Calculated properties

| formula | symmetry | case | theory | remark | result |
|---|---|---|---|---|---|
| rhombohedral NaDyO2 | R-3m, rhombohedral | - | GGA-PBEsol | - | volume 14 Å³/atom |
| tetragonal PbSn4S2Te3 | I4/mmm, tetragonal | - | r²SCAN | - | volume 30 Å³/atom |
| Sc4Pd4SnPb | P4/mbm | - | GGA-PBEsol | - | formation energy -0.8 eV/atom |
| orthorhombic Zr4CoGa3 | Pmm2, orthorhombic | - | BEEF-vdW | - | density of states within about 0.2 eV of the Fermi level 0.733 states/eV per atom |
| hexagonal PtCu15 | P-6m2, hexagonal | - | LDA | doubtful: it includes the strain energy of another functional's geometry | formation energy 0.0 eV/atom |
| LiCd2InSe4 | I-42m | -1.5% biaxial strain in the (001) plane | HSE | - | calculated smallest direct gap 2.068 eV; hole mass (harmonic mean over directions) 0.382 m_e; energy relative to the unstrained cell 1.654 meV/atom; mean in-plane stress, positive in tension -0.629 GPa |
| orthorhombic Cu2CdGeSe2Te2 | Fmm2, orthorhombic | - | GGA-PBEsol | - | volume 25 Å³/atom |
| tetragonal Hg2Pb2SnSe5 | I4/mmm, tetragonal | under 4 GPa pressure | GGA-PBEsol | - | volume 24 Å³/atom |
| monoclinic Hf2WAl2Ga | C2/m, monoclinic | +6.75% shear deformation between [001] and [010] | PBEsol+SOC | - | density of states within about 0.2 eV of the Fermi level 0.670 states/eV per atom |
| HfNbS3Te | P3m1 | -1.5% uniaxial strain along [1-100] | rev-vdW-DF2 | - | volume 22 Å³/atom |
| hexagonal CeCo3B2 | P6/mmm, hexagonal | - | GGA-PBEsol | - | density of states within about 0.2 eV of the Fermi level 0.548 states/eV per atom |
| cubic RhIn2 | Fm-3m, cubic | - | PBEsol+DMFT | - | largest lasting moment of a d shell in the paramagnet 0.032 μB; largest instantaneous moment of a d shell 1.109 μB; mass enhancement of the quasiparticles 1.057 |